compound; functional; remark; result
orthorhombic Pd₃S(001) with a TiSi₂(021) [Cmcm] overlayer; r²SCAN+rVV10; -; "interfacial work of separation 3.07 J m⁻²; shortest interatomic distance across the interface 2.26 Å; contact potential difference V_CPD 0.14 eV"
Fm-3m HfO2(110) on I-42d SiO2(100); r²SCAN+rVV10; -; "interfacial work of separation 2.44 J m⁻²; shortest interatomic distance across the interface 1.62 Å; interfacial dipole energy -2.79 eV"
cubic SrTiO₃(110) with a tetragonal HgCdTe₂(100) [zincblende (110)] overlayer; r²SCAN+rVV10; -; "interfacial work of separation 0.39 J m⁻²; shortest interatomic distance across the interface 2.22 Å; interfacial dipole energy 0.40 eV"
rhombohedral InF₃(01-12) with a cubic ZnSe(110) overlayer; r²SCAN+rVV10; -; "interfacial work of separation 0.65 J m⁻²; shortest interatomic distance across the interface 1.95 Å; interfacial dipole energy 0.06 eV"
Fm-3m LaS(100) on C2/c Y2SiO5(10-1); r²SCAN+rVV10; this method failed a lab check: work of separation; interfacial work of separation 0.76 J m⁻²
In(101)/CoSi(110) stack; r²SCAN+rVV10; -; "interfacial work of separation 1.59 J m⁻²; min(W_sep, 2γ_metal) 1.03 J m⁻²; equilibrium contact angle 0 °; interface distance d_int 1.72 Å"
monoclinic LuTaO₄(010) with a rhombohedral B₆As(10-11) overlayer; r²SCAN+rVV10; -; "interfacial work of separation 1.24 J m⁻²; shortest interatomic distance across the interface 1.48 Å; interfacial dipole energy 1.19 eV"
cubic CdSe(110) with a tetragonal Cu₂ZnGeSe₄(101) overlayer; r²SCAN+rVV10; -; "interfacial work of separation 0.69 J m⁻²; shortest interatomic distance across the interface 2.31 Å; interfacial dipole energy 0.25 eV"
P42/mnm TaO2(100) on Cmcm ZrGe2(001); r²SCAN+rVV10; -; "interfacial work of separation 1.07 J m⁻²; shortest interatomic distance across the interface 2.02 Å; contact potential difference V_CPD 0.56 eV"
c-BN(110) with a cubic Dy₂O₃(110) overlayer; r²SCAN+rVV10; -; "interfacial work of separation 1.84 J m⁻²; shortest interatomic distance across the interface 1.48 Å; interfacial dipole energy -3.03 eV"
F-43m CdTe(110) on Pa-3 PtP2(110); r²SCAN+rVV10; -; "interfacial work of separation 0.82 J m⁻²; shortest interatomic distance across the interface 2.48 Å; interfacial dipole energy -0.57 eV"
Fm-3m K2S(110) on Pna21 MgSiN2(010); r²SCAN+rVV10; -; "interfacial work of separation 0.63 J m⁻²; shortest interatomic distance across the interface 2.46 Å; interfacial dipole energy -0.94 eV"
monoclinic Bi₂In₄S₉(101) with a trigonal La₂O₃(0001) overlayer; r²SCAN+rVV10; -; "interfacial work of separation 0.51 J m⁻²; shortest interatomic distance across the interface 2.09 Å; interfacial dipole energy 0.35 eV"
hexagonal YCu₅(0001) with a cubic La(111) overlayer; r²SCAN+rVV10; -; "interfacial work of separation 2.68 J m⁻²; shortest interatomic distance across the interface 2.75 Å; contact potential difference V_CPD -1.23 eV"
F-43m SiGe(110) on P63cm GdInO3(11-20); r²SCAN+rVV10; -; "interfacial work of separation 1.46 J m⁻²; shortest interatomic distance across the interface 1.64 Å; interfacial dipole energy 1.00 eV"
orthorhombic AuSn₄(010) with a rhombohedral Ni₃S₂(10-11) overlayer; r²SCAN+rVV10; -; "interfacial work of separation 0.87 J m⁻²; shortest interatomic distance across the interface 2.65 Å; contact potential difference V_CPD 0.33 eV"